Simulation summary

At the r2SCAN+D4 level, a (100) slab of tetragonal Mg3H2Cl4 (I4/mmm) (14.6 Å film) shows a calculated band gap of 4.52 eV.
According to DFT (PBE), a (11-20) slab of rhombohedral AgCuBr2 (R3m) (4.2 Å film) has a calculated smallest direct gap of 1.311 eV.
At the HSE06@PBE level, a (10-10) slab of 6H-ZnS (4.4 Å film) shows a calculated smallest direct gap of 1.797 eV. Experiment gives bulk ZnS (6H, P63mc) a band gap of 3.84 eV.
According to r2SCAN meta-GGA, the (010) surface of příbramite (CuSbSe2) (Pnma) (4.0 Å film) (remark: doubtful: it includes the strain energy of another functional's geometry) has a surface energy of 0.18 J/m2.
At the DFT (PBEsol) level, monoclinic Pt3CoSi4 (P21/m) shows a calculated band gap of 0.00 eV.
According to DFT (PBEsol), the (010) surface of Ru3Al (Immm) (6.5 Å film) has a density of states within about 0.2 eV of the Fermi level of 1.021 states/eV per atom.
At the MACE-MPA-0 (machine-learned potential) level, tetragonal Al4PSbAs2 (I-4) shows an energy of formation of -0.41 eV/atom.
According to PBE+rVV10L, a zinc-for-aluminum substitution (Zn(Al)) in hexagonal Ti4InAlC2 (P-6m2) (1 in 4) has a density of states within about 0.4 eV of the Fermi level of 0.410 states/eV per atom.
According to MACE-MPA-0 (machine-learned potential), the neutral nitrogen vacancy (V(N)) in trigonal Ba3N (P-31m) (24-atom cell, Ba-rich) has a defect formation energy of 0.46 eV.
According to MACE-MPA-0 (machine-learned potential), tetragonal Hg5Se4Te (I-4m2) has a lowest optical phonon at the zone centre (negative if imaginary) of 20.54 cm⁻¹.
According to DFT-LDA, a neutral lithium-on-zinc antisite (Li(Zn)) in cubic Li4Zn4As3P (P-43m) (24-atom cell, from the pure elements) (remark: doubtful: it includes the strain energy of another functional's geometry) has a defect formation energy of -0.24 eV.
At the MACE-MPA-0 (machine-learned potential) level, Sc2GaAlO6 (Cm) shows a shear modulus (Hill average) of 59.29 GPa, a Young's modulus (Hill average) of 156.7 GPa and a Poisson's ratio (Hill average) of 0.322.
At the r2SCAN meta-GGA level, the (111) surface of Pd (Fm-3m) (11.4 Å film) shows a density of states within about 0.2 eV of the Fermi level of 2.112 states/eV per atom.
According to SevenNet-0 (machine-learned potential), monoclinic Sc3In2N5 (C2/m) has a shear modulus (Hill average) of 92.30 GPa, a Young's modulus (Hill average) of 237.0 GPa, a Poisson's ratio (Hill average) of 0.284, a longitudinal speed of sound in a polycrystal of 7.155 km/s, a transverse speed of sound in a polycrystal of 3.933 km/s and an elastic Debye temperature of 568.6 K.
According to DFT (PBE), the (001) surface of Al (Fm-3m) (4.0 Å film) has a density of states within about 0.2 eV of the Fermi level of 0.544 states/eV per atom.
At the PBE+D4 level, a sheet of CdSbSe3 (C2/m) (2 layers) (remark: doubtful: the cells may differ in a second way, such as a distortion that only some of them made, so their differences needn't come from the stated change) shows an electron affinity of 5.53 eV.